Simulation summary

Q: What does r²SCAN give for Ti(SeO3)2 in P2_1/c, no. 14?
A: The mean force-constant self-term for Ti is 318 N/m, the mean force-constant self-term for Se is 525 N/m and the mean force-constant self-term for O is 232 N/m.